DFT results

compound & system & functional & remark & result \\
\hline
amorphous phase of In-Ga-Zn-O with 5:1:3 cation stoichiometry & Zn atom (bonded to 3 O; to 4 O without the defect; 3.40 Å from the defect) at interstitial H (charge -1; as a hydroxyl; nearest metals In at 2.5 Å, In at 2.6 Å, In at 2.6 Å, In at 2.7 Å and Zn at 3.4 Å) & r²SCAN & such values missed their lab check; a learned potential made the glass; it may ionize in a larger cell; metals trap two of the electrons, and in HSE06 such forms are almost never as stable as charge +1; includes a lasting rearrangement of the glass & ⁶⁷Zn NMR quadrupolar coupling parameter C_Q -16.1 MHz; EFG asymmetry parameter η 0.24 \\
amorphous phase of In-Ga-Zn-O with 3:1:1 cation stoichiometry & Zn atom (bonded to 4 O at 1.97 to 2.11 Å), quenched structure 3, no defects & HSE06 on r2SCAN geometries & such values missed their lab check; a learned potential made the glass & ⁶⁷Zn NMR quadrupolar coupling parameter C_Q 35.5 MHz \\
hydroxylated α-quartz SiO$_{2}$(0001) (9.7 geminal silanols/nm²) & ordered monolayer of the silanetriol C8H20O3Si (O-H* + R-Si(OH)3 → O-Si(OH)2R* + H2O, R = octyl), 3.25 × 10¹⁴ molecules/cm², 2 per cell & rev-vdW-DF2 & the silanes aren't cross-linked & number of gauche defects in the tails 0 per cell; mean number of surface anchoring bonds 1 per molecule; average Si(molecule)–O(surface) bond distance 1.69 angstrom \\
(0001) surface of wurtzite CoO bearing 5.7 bridging OH groups per square nanometre, representing cobalt native oxide & bis(ethylcyclopentadienyl)ruthenium adsorbed, 1.40 nm² of surface per supercell & optB88-vdW//r2SCAN+rVV10 & not checked against measurements; this method nearly closes the oxide's gap & molecular adsorption energy (negative if bound) -1.11 eV \\
amorphous In-Ga-Zn oxide (In:Ga:Zn = 4:1:1) & O atom (neighbours In at 2.08 Å (which has 5 O), In at 2.16 Å (6 O), In at 2.17 Å (6 O), In at 2.50 Å (6 O)), defect-free, quenched sample 2 & r²SCAN & not checked against measurements; a learned potential made the glass & initial-state chemical shift of the O 1s binding energy from its mean in the defect-free film -0.09 eV \\
Mo(CH$_{2}$CHCH$_{2}$)$_{4}$/O$_{3}$ process for Mo, Mo(CH$_{2}$CHCH$_{2}$)$_{4}$(g) + 8 O$_{3}$(g) → Mo(s) + 12 CO$_{2}$(g) + 10 H$_{2}$(g) & - & CCSD(T) with measured sublimation enthalpies & - & reaction enthalpy at 298 K -64.31 eV \\
slab model of the orthorhombic Pca21 ZrO$_{2}$ (010) surface (free-standing, 6 cation layers) & c-axis polarization, 1 HCl added to each side of the slab, in-plane cell area 27 Å² & HSE06 on r2SCAN+rVV10 geometries & not checked against measurements; sensitive to the arrangement of H; the k-mesh can miss a band edge & VBM depth below the mean vacuum level of the two faces 8.47 eV; mean electron affinity of the two faces 3.57 eV; calculated bandgap (counting any surface states) 4.9 eV \\
gas-phase dissociative electron attachment e⁻ + InMe3(PH3) → InMe3⁻ + PH3 & - & ωB97M-V//ωB97X-D3(BJ) & not checked against measurements & thermochemical threshold E$_{th}$(0 K) 0.07 eV \\
cation–anion codoped Pca2₁ HfO$_{2}$ (Al on 3.12% of cation sites, F on 1.56% of anion sites) & fully relaxed, single Hf$_{31}$AlO$_{63}$F SQS & r2SCAN+rVV10 & - & CN_eff(Al) 5.9; average bond length of Al 1.948 angstrom; CN_eff(Hf) 6.7; average bond length of Hf 2.128 angstrom; CN_eff(O) 3.4; average bond length of O 2.120 angstrom \\
hydroxylated α-Al$_{2}$O$_{3}$(0001) surface with 15.3 bridging OH groups per nm² & band of the bend of OH bonded to two Al (the 2nd highest in wavenumber of 3 such; one mode per cell) at the reacting site before the step O-H* + MoF6 → O-MoF5* + HF, computational cell 1.4 nm² in area & r2SCAN+rVV10 & such values missed their lab check in r2SCAN+rVV10; less sure, as it couples to atoms that were held & vibrational frequency in the harmonic approximation 811 cm-1; harmonic wavenumber after deuteration (H → D) 640 cm-1 \\
Si(110), with one H on each top Si atom & etch step (*Si)(*SiH)2SiCl + HCl(g) → (*SiH)2SiCl2 + *SiH (HCl breaking the Si-Si back bond), 1.25 nm² cell & RPBE//r2SCAN+rVV10 & not checked against measurements & binding energy of the reactant to the surface (negative if bound) 0.00 eV; relative energy of the product (separated reactants = 0) -0.10 eV \\
anatase titanium(IV) oxide & substitutional Na impurity at the Ti site (Na$_{\mathrm{Ti}}$) & r²SCAN & the spin is unsure; this charge state isn't settled & m$_{loc}$(Na), q = +3, PAW-sphere projection 0.00 μB; m$_{loc}$(Na), q = +2, PAW-sphere projection 0.00 μB; m$_{loc}$(Na), q = 0, PAW-sphere projection 0.00 μB \\